Calculated properties

Calculations on YFe₂Ga₂C (space group P4/mmm) with PBEsol+DMFT yield a largest screened d-shell local moment in the paramagnetic phase of 0.458 μB and a largest equal-time local magnetic moment of any d shell of 1.789 μB.

Calculations on a Ga-for-Sn substitution (site 4 of 4) in SrMg₂Sn₄ (space group P-1) (1 in every 16 substituted) with r2SCAN+SOC yield a density of states within about 0.4 eV of the Fermi energy of 0.357 states/eV per atom.